Q: What does PBEsol interface lineup with HSE06 oxide band edges give for the high-k/metal gate stack of TiN over 1.2 nm HfO2 over 0.5 nm SiO2 with 3 C incorporated in the oxygen plane?
A: The effective work function of the gate electrode (Φm,eff) is 4.58 eV.

Q: What does PBEsol interface line-up with HSE06 oxide band edges give for TiC/HfO2/SiO2 heterostructure (t_HfO2 = 2.9 nm, t_SiO2 = 0.4 nm) containing 3 O-plane N, 4 contact-plane Ga and 3 second-plane B?
A: The effective work function of the gate electrode (Φm,eff) is 4.61 eV.